Computed values

According to DD-PBE0 on HSE06 geometries, the Co_Al defect in 2H-AlN (charge -2, spin 1, about C1 symmetry, nucleus: Al with 4 N at 1.88 to 1.89 Å, 5.02 Å from the atom with the most spin) (remark: the isotropic part lacks core polarization) has an isotropic ²⁷Al hyperfine coupling a of 2.88 MHz and an axial ²⁷Al hyperfine coupling b (A∥ = a + 2b) of 0.36 MHz.
At the DD-PBE0 on HSE06 geometries level, Mo on Al's site in alpha-Al2O3 in R-3c (charge 0, spin 3/2, about C3 symmetry, nucleus: Al with 6 O at 1.84 to 1.98 Å, 3.53 Å from the atom with the most spin, mean of 3 alike) (remark: the isotropic part lacks core polarization) shows an isotropic ²⁷Al hyperfine coupling a of 3.95 MHz and an axial ²⁷Al hyperfine coupling b (A∥ = a + 2b) of 0.60 MHz.